Computed values

Formula  System  Functional  Remark  Result
hydroxyl-covered monoclinic HfO2(-111) with OH densities of 2.3 nm⁻² (terminal) and 2.3 nm⁻² (bridging)  Cl atom (bonded to Ta, and to Hf of the surface; Cl-Ta 2.48 Å, Cl-surface Hf 2.62 Å) of intact adsorbed TaCl5, at a coverage of 0.76/nm²  PBEsol ΔSCF on r2SCAN+rVV10 geometries  not checked against measurements; a bond of the surface opens  ΔBE Cl 2p3/2 vs. gaseous TaCl5 reference averaged over 5 Cl atoms bonded to Ta -1.75 eV
(101) surface of α-cristobalite SiO2 with a single-silanol density of 4.9 nm⁻²  Cl atom (in Cl3H2NW; bonded to W; one of 3 alike) of the adsorbed product of the step O-WCl4* + NH3 → O-WCl3(NH2)* + HCl (earlier: WCl5 binds at O-H and loses Cl as HCl), at a coverage of 0.61/nm²  HSE06 ΔSCF on r2SCAN+rVV10 geometries  not checked against measurements; the product may have lower forms  Cl 2p3/2 BE shift (reference: Cl attached to H in HCl vapor) -2.98 eV